1. Sr₂MgCu in Amm2, orthorhombic: r2SCAN meta-GGA magnitude of the Cu quadrupole coupling constant 6.06 MHz, highest zero-field quadrupole resonance frequency of the Cu nuclei 3.23 MHz
2. Na₂Ga₃Sb₃ in Pnma, orthorhombic: r2SCAN+rVV10 bulk modulus K 37 GPa
3. RbTlF₄ in Pbcm, orthorhombic: r2SCAN meta-GGA rubidium 4p occupation number per atom 6.0, VBM-referenced center of mass of the occupied Rb 4p partial DOS -6.77 eV, thallium 6s occupation number per atom 0.7, VBM-referenced center of mass of the occupied Tl 6s partial DOS -4.50 eV, thallium 6p occupation number per atom 0.5, VBM-referenced center of mass of the occupied Tl 6p partial DOS -2.36 eV
4. LaPdHg in P-62m, hexagonal: r2SCAN meta-GGA R at λ = 450 nm 38 %, R at λ = 550 nm 53 %, R at λ = 633 nm 58 %, R at λ = 650 nm 58 %
5. Y₂Br₂Cl in C2/m, monoclinic: r2SCAN+rVV10 shifted to the HSE06 gap static refractive index n(0) 2.76, ion-clamped dielectric constant 7.61, index of refraction at 589 nm 3.05, long-wavelength birefringence 0.234, birefringence at a wavelength of 589 nm 1.832, photon energy at which the direct absorption coefficient reaches 1 μm⁻¹ 1.31 eV
6. NbFeNi₂ in I4/mmm, tetragonal: r2SCAN meta-GGA imaginary part of the interband dielectric function at 0.5 eV 39, imaginary part of the interband dielectric function at 0.75 eV 37, imaginary part of the interband dielectric function at 1 eV 28, imaginary part of the interband dielectric function at 1.25 eV 30, imaginary part of the interband dielectric function at 1.5 eV 31, imaginary part of the interband dielectric function at 2 eV 29
7. BaRh2(P2O7)2 in P-1: r2SCAN meta-GGA barium 5p occupation number per atom 6.0, VBM-referenced center of mass of the occupied Ba 5p partial DOS -11.65 eV, rhodium 4d occupation number per atom 7.2, VBM-referenced center of mass of the occupied Rh 4d partial DOS -2.05 eV, phosphorus 3p occupation number per atom 1.1, VBM-referenced center of mass of the occupied P 3p partial DOS -6.81 eV
8. Ti₈MnSn₂ in Immm, orthorhombic: r2SCAN meta-GGA size of the spin moment per manganese atom with spin-orbit interaction included 0.87 μ_B